Calculated properties

r2SCAN predicts that an O monovacancy near the interface of HfO$_2$-capped, Ga-terminated GaAs(001) (4.4 Å into the amorphous HfO2 from interface 2, the lower cation-terminated (001) face of GaAs against HfO2, at a site bonded to 3 Hf) (remark: one site in one model; a lower structure may be missing; the same calculation in HSE06 missed its lab check) has an effective Hubbard correlation energy U of the defect at charge +1 of 0.25 eV. HISS predicts that arsenic on the gallium site near the Al$_2$O$_3$/arsenic-terminated GaAs(001) interface (5.2 Å into the GaAs from interface 2, the lower As-terminated (001) face of GaAs against Al2O3, at a site bonded to 4 As) (remark: one site in one model; the same calculation in HSE06 missed its lab check) has an effective Hubbard correlation energy U of the defect at charge +1 of 0.35 eV. HSE06 gives interstitial O near the interface of Al2O3 on As-terminated In0.5Ga0.5As(001) (0.2 Å into the In0.5Ga0.5As from interface 1, the upper As-terminated (001) face of In0.5Ga0.5As against Al2O3, bonded to 1 Al + 1 As at charge +2, bonded to 1 Al + 1 As at charge 0) (remark: one site in one model; includes a wider rearrangement of the stack; this method missed its lab check) an effective Hubbard correlation energy U of the defect at charge +1 of -0.13 eV. TASK predicts that O interstitial near the SiO$_2$/Si$_3$N$_4$ interface (1.5 Å into the amorphous Si3N4 from interface 2, bonded to 3 Si at charge +2, bonded to 2 Si at charge -2) (remark: one site in one model; the defect moves or rebonds away from this site; its depth differs with its charge; the same calculation in HSE06 missed its lab check) has an effective Hubbard correlation energy U of the defect at charge -1 of 0.08 eV. TASK gives Ga vacancy near the interface of coherently strained Al$_{0.5}$Ga$_{0.5}$N on GaN(0001) (3.6 Å into the GaN from interface 1, the Ga face, (0001), of GaN against Al0.5Ga0.5N, at a site bonded to 4 N) (remark: one site in one model; a broken-symmetry spin state; the same calculation in HSE06 missed its lab check) an effective Hubbard correlation energy U of the defect at charge 0 of 0.81 eV. HISS gives a near-interfacial C_i defect in the Al$_2$O$_3$-on-4H-SiC(0001) structure (1.0 Å into the amorphous Al2O3 from interface 1, the Si face, (0001), of 4H-SiC against Al2O3, bonded to 1 O + 1 Si at charge +2, bonded to 1 Al + 1 H + 1 O + 1 Si at charge -2) (remark: one site in one model; includes a wider rearrangement of the stack; the defect moves or rebonds away from this site; not converged with the cell's size; the same calculation in HSE06 missed its lab check) an effective Hubbard correlation energy U of the defect at charge -1 of 0.81 eV. HISS predicts that O_i near the a-La$_2$O$_3$/a-SiO$_2$ interface (1.8 Å into the amorphous La2O3 from interface 1, bonded to 4 La at charge +2, bonded to 4 La at charge -2) (remark: one site in one model; the defect moves or rebonds away from this site; not converged with the cell's size; its depth differs with its charge; the same calculation in HSE06 missed its lab check) has an effective Hubbard correlation energy U of the defect at charge +1 of -1.14 eV. HISS gives interstitial C near the interface of SiO2 on the polar faces of 4H-SiC (model 3) (5.4 Å into the 4H-SiC from interface 2, the C face, (000-1), of 4H-SiC against SiO2, bonded to 1 C + 2 Si at charge +2, bonded to 4 Si at charge -2) (remark: one site in one model; the same calculation in HSE06 missed its lab check) an effective Hubbard correlation energy U of the defect at charge +1 of 0.79 eV and an effective Hubbard correlation energy U of the defect at charge 0 of 1.44 eV.